Computed values

Calculations on KRhS2 (space group R-3m) with r2SCAN+rVV10 yield a volume of 19.6 Å³/atom. Calculations on Ca/ZnS(3 ML)/GaP(110) with our DFT code (LDA) yield an electron barrier of 1.18 eV and a work of separation of 1.46 J/m². Calculations on TiHfO4 (space group Cmm2) with DFT-r2SCAN yield a density of 6.94 g/cm³, an energy above competing phases of 57 meV/atom and a cohesive energy of 7.25 eV/atom. Experimentally, TiHfO4 (Pbcn) has a density of 7.21 g/cm³. Calculations on LiNaF2 (space group R-3m) with DFT-r2SCAN yield a bulk modulus of 63 GPa. With DFT-PBEsol, we obtain for Ru2MoZrAs2 (space group Pmn21) (remark: the magnetic order is undecided) a net magnetic moment of 0.07 μB/atom. With DFT-PBE, we obtain for PtLi(0001) surface (space group P-6m2) a work function of 2.59 eV. Calculations on MoSe2 with 40% WSe2, doped with 10^20.6 cm⁻³ Nb, grown at 1100 °C with anion share 0.65 with VASP (PBEsol with hybrid band edges) (remark: an upper limit) yield a log10 of the compensating charge per cm³ of 12. Calculations on kesterite ZnCu2GeS4(100) surface with HSE06, with the vacuum from r2SCAN+rVV10 yield an ionisation energy by HSE06 of 6.65 eV and an electron affinity by HSE06 at the most stable face of 4.48 eV. Calculations on Ga3NiCo2 (space group Cmmm) with DFT-r2SCAN yield a formation energy of -0.25 eV/atom. Calculations on Ge3As2 (space group C2/m) with DFT-r2SCAN yield a formation energy of -0.01 eV/atom. Calculations on Mo(100)|MgO|MnO at +1.5% strain with our DFT code (PBE) yield a work function of 2.76 eV, an ordering energy of 48.0 meV, a film's stress of 4.81 N/m and a work of separation of 2.35 J/m². With r2SCAN+rVV10, we obtain for Al2Re2Li (space group I4/mmm) a net magnetic moment of 0.00 μB/atom.